Simulation summary

## Sr3(AsO4)2 (strontium orthoarsenate) in No. 166
the study of doping limits (r²SCAN+rVV10, against HSE06's band edges) results
n-type doping limit below the conduction-band bottom: 1.39 eV
p-type doping limit above the valence-band top: 1.41 eV

## intermetallic PrAgSn in No. 186
DFT (r2SCAN) results
shear modulus: 41 GPa
Young's modulus: 104 GPa

## intermetallic CoCu3Al4 in No. 123
DFT (r2SCAN) results
energy of formation: -0.30 eV/atom

## strontium iron oxide Sr2Fe2O5 in No. 69
DFT (r2SCAN) results
energy of formation: -2.36 eV/atom
experiment: Sr2Fe2O5 (Ima2): formation enthalpy = -2.455 eV/atom (298 K)

## Nd8Cr7RhO24 in P-1
r²SCAN+U results
density: 7.15 g/cm³
energy above competing phases: 5 meV/atom

## BiInSeS2 in P21/m
hybrid DFT (HSE06) results
energy of formation: -0.49 eV/atom

## Be26PdSe27 in F-43m
HSEsol results
volume: 17.0 Å³/atom

## nickel osmium antimonide NiOsSb4 in No. 4, (001) face, slab: large
DFT (r2SCAN) results
adsorption energy of H by r2SCAN: -0.50 eV
adsorption energy of O by r2SCAN: 0.94 eV
adsorption energy of H less that of O by r2SCAN: -1.44 eV